Computed values

Q: What does ωB97M-V//ωB97X-D3(BJ) give for the gas-phase dissociation ZrMeCl2⁻ → ZrCl2 + CH3⁻ (remark: not checked against measurements; a ground state's spin is unsure)?
A: The D(0 K) is 4.21 eV.

Task: estimate the ωB97M-V//ωB97X-D3(BJ) result for the gas-phase dissociation SiHMe2Cl⁺ → SiMe2Cl⁺ + H (remark: not checked against measurements).
Answer: D(0 K) 0.49 eV